Calculations on surface-bound C<sub>2</sub>H<sub>5</sub> on the (110) facet of tungsten (slab cell with a surface area of 1.14 nm²) with rev-vdW-DF2 (remark: a forced packing, past saturation) yield a work function (9.7 per nm²) of 3.13 eV, a mean Bader charge per adsorbate (9.7 per nm²) of -0.48 e, a work function (10.5 per nm²) of 3.18 eV and a mean Bader charge per adsorbate (10.5 per nm²) of -0.47 e.

Calculations on the point defect Co<sub>Hf</sub> in HZO (HfZrO<sub>4</sub>) (#7) (total magnetic moment 2 μB for q = +1 and 3 μB for q = 0, metastable configuration at q = 0) with HISS (remark: the same atoms are lower as another defect; a lower electronic state was found; such values missed their lab check) yield an emission width at 0 K (electron capture at charge +1) of 0.55 eV.

Calculations on an O atom (bonded to 2 In, 1 Ga and 1 Zn; 3.69 Å from the defect) at interstitial H (charge -1; as a hydroxyl; nearest metals Zn at 2.4 Å, Ga at 2.7 Å, In at 2.8 Å, In at 2.9 Å and Zn at 3.3 Å) in amorphous-phase InGaZnO<sub>4</sub> with LAK on r2SCAN geometries (remark: such values missed their lab check; a learned potential made the glass; metals trap two of the electrons, and in HSE06 such forms are almost never as stable as charge +1; includes a lasting rearrangement of the glass) yield a quadrupole coupling C_Q of ¹⁷O of -3.46 MHz.

Calculations on NO on an a-SiO<sub>2</sub> surface with an OH density of 4.1 nm⁻² (not dissociated, surface concentration 0.69E14 cm-2) with rev-vdW-DF2//r2SCAN+rVV10 (remark: the same calculation in r2SCAN+rVV10 missed its lab check; one small patch, and a learned potential made the glass; the surface is metastable, as it has a lower form) yield an adsorption energy (negative if bound) of -0.27 eV.

Calculations on [Fe(NH<sub>2</sub>OH)(H<sub>2</sub>O)<sub>5</sub>]2+ = [Fe(NH<sub>2</sub>OH)(OH)(H<sub>2</sub>O)<sub>4</sub>]+ + H+ (aqueous) (ligand, in any protonation state: hydroxylamine) with ωB97M-V/SMD//B3LYP-D4 with 12 explicit outer waters (remark: this method missed its lab check; the method's mean absolute error on like measurements is 1.6 log units) yield a pKa at 25 °C of 10.1 and a standard Gibbs energy of reaction at 25 °C of 57.8 kJ/mol.

Calculations on the reaction Ru(acac)2(CO)2 → Ru(acac)2(CO)* + CO* (Ru(acac)2(CO)2 = bis(acetylacetonato)dicarbonylruthenium) at a full inhibitor layer of (dimethylamino)trimethylsilane (bound by SiMe3(NMe2) → SiC5H14N* + ½ H2; 1.9 per nm²) on bare (0001) face of ruthenium (supercell area 1.57 nm², p<sub>gas</sub> = 10 Pa) with transition-state theory on r2SCAN+rVV10 (remark: not checked against measurements; a lower path may exist; from a constrained structure, not a true saddle; the inhibitors move aside, over an unknown barrier; the product can fall back, so it assumes a further step that takes 1 s; the top may be a constrained point on the way into the layer; with estimated vibrations) yield a log10 of the net rate per site in s⁻¹, ignoring competing reactions (150 °C) of -5.7, a log10 of the net rate per site in s⁻¹, ignoring competing reactions (250 °C) of -3.0 and a log10 of the net rate per site in s⁻¹, ignoring competing reactions (350 °C) of -4.5.

Calculations on the gas-phase reaction WCl5 + Si(NH2)(OSiH3)3 → W(NH2)Cl4 + SiCl(OSiH3)3 (second reactant: a molecular model of an amino group on oxide; surface modeled: silicon oxynitride) with transition-state theory with Eckart tunneling on PW6B95-D3(BJ)//ωB97X-D3(BJ) (remark: not checked against measurements; overstated, as the saddle lies below the reactants; strong spin-orbit coupling is left out) yield a log10 of the rate constant in cm³ molecule⁻¹ s⁻¹ (100 °C, high-pressure limit) of -16.5, a log10 of the rate constant in cm³ molecule⁻¹ s⁻¹ (200 °C, high-pressure limit) of -16.6, a log10 of the rate constant in cm³ molecule⁻¹ s⁻¹ (300 °C, high-pressure limit) of -16.6 and a log10 of the rate constant in cm³ molecule⁻¹ s⁻¹ (400 °C, high-pressure limit) of -16.6.

Calculations on the gas-phase dissociative ionization e⁻ + Zn(NEtMe)2 → Zn(NEtMe) + NEtMe⁺ (rearranged) + 2 e⁻ with ωB97M-V//ωB97X-D3(BJ) (remark: not checked against measurements) yield a thermochemical threshold energy at 0 K of 8.24 eV.